| Crystal | Space group | Case | Theory | Surface energy [J/m²] |
|---|---|---|---|---|
| In5GaP6 | C2 | (100) surface, 18.5 Å film | HSE06 | 0.69 |